With hybrid DFT (HSE06), we obtain for an added C atom (bonded to 3 H at 1.08 to 1.09 Å and 1 Si at 1.86 Å; 0.3 Å into the amorphous SiO2 from the Si0.75Ge0.25/SiO2 interface at the channel's upper face) at a Si dangling bond (backed by one Ge, one O and one Si) with added CH3 (charge 0; 0.2 Å into the amorphous SiO2 from the Si0.75Ge0.25/SiO2 interface at the channel's upper face) in a stack of HfO<sub>2</sub>/SiO<sub>2</sub>/Si<sub>0.75</sub>Ge<sub>0.25</sub>(001) (channel strained to Si) (remark: one small model of the interface; the alloy is an ordered stand-in) a ground-state intrinsic atomic orbital (IAO) charge on the carbon atom of -0.77 e.